HSE06 hybrid DFT predicts that Y2CoAl (P4/mmm) has a total magnetic moment per atom of 0.25 μB/atom.
HISS predicts that GdSeO3Cl(010) (Pnma) (3.5 Å slab) has a total magnetic moment per atom of 1.17 μB/atom.
WC predicts that CoPt2Pd(11-20) (R-3m) (4.1 Å slab) has a total magnetic moment per atom of 0.87 μB/atom.
DFT (PBEsol) predicts that RbCo2Se2(101) (I4/mmm) (3.7 Å slab) has a total magnetic moment per atom of 0.46 μB/atom.
HISS predicts that orthorhombic perovskite sodium iron trifluoride(100) (5.7 Å slab) has a total magnetic moment per atom of 0.80 μB/atom.
DFT (PBEsol) gives CeTiGe(100) (P4/nmm) (4.0 Å slab) a total magnetic moment per atom of 0.62 μB/atom.
r2SCAN meta-GGA gives Mn4AlFeCo2C8 (C2) a total magnetic moment per atom of 0.43 μB/atom.
r2SCAN meta-GGA gives a (001)-cut slab of neodymium monotelluride (thickness ~10 Å, Mn replacing the outermost Nd atoms) a total magnetic moment per atom of 2.30 μB/atom.
DFT-LDA gives the (100) surface of CrAs2 (C2/m) (7.6 Å film) a total magnetic moment per atom of 0.34 μB/atom.
OFR2 predicts that Ti4Fe4CoIr3In4 (P-43m) has a total magnetic moment per atom of 0.28 μB/atom.
r2SCAN meta-GGA gives MgCe2Cu2 (P4/mbm) a total magnetic moment per atom of 0.45 μB/atom.
HSE06 hybrid DFT gives iron indium selenide(101) (I-42m) (5.1 Å slab) a total magnetic moment per atom of 0.57 μB/atom.
OFR2 gives Mg2ZnNiO4 (Cmmm) (remark: not the ground state) a total magnetic moment per atom of 0.25 μB/atom.
r2SCAN meta-GGA predicts that the (10-10) surface of RuCoNi2 (R-3m) (5.1 Å film) has a total magnetic moment per atom of 1.03 μB/atom.
r2SCAN meta-GGA predicts that ordered MnNi5Al1.5Ga0.5 (Amm2) has a total magnetic moment per atom of 0.60 μB/atom.
HSE06 hybrid DFT predicts that the (110) surface of CoPt2Pd2 (I4/mmm) (7.6 Å film) has a total magnetic moment per atom of 0.69 μB/atom.
DFT (PBEsol) predicts that a (110) film of Mn2As (about 8 Å thick, with Co for the outermost Mn) (remark: doubtful) has a total magnetic moment per atom of 0.60 μB/atom.
DFT (PBEsol) predicts that a (100)-cut slab of Rh6CoPt2 (≈11-Å-thick layer with the outermost Rh substituted by Cu, indices in the ordered crystal's lattice basis) has a total magnetic moment per atom of 0.28 μB/atom.
DFT (PBEsol) gives Ti6CoCu5(001) (C2/m) (12.6 Å slab) a total magnetic moment per atom of 0.17 μB/atom.
HSE06 hybrid DFT predicts that CaCu3Si4O12 (Im-3) has a total magnetic moment per atom of 0.15 μB/atom.
HSE03 gives FeCo4Ni7(001) (P-1) (12.0 Å slab) a total magnetic moment per atom of 1.42 μB/atom.
DFT-LDA predicts that CsTiSe2 (C2/c) has a total magnetic moment per atom of 0.25 μB/atom.
r2SCAN-L gives UPt3 (P63/mmc) a total magnetic moment per atom of 0.44 μB/atom.
r2SCAN meta-GGA predicts that MnO (P-62m) has a total magnetic moment per atom of 2.39 μB/atom.